Simulation summary

[r2SCAN+SOC + Boltzmann transport with a constant mean free path] B2 ZnRh, r2SCAN structure (remark: the same calculation in r2SCAN missed its lab check): apparent carrier density from the size of the mean Hall coefficient at 295 K = 3.79 ×10²² cm⁻³, Hall mobility at 295 K per nm of mean free path = 2.25 cm²/(V s)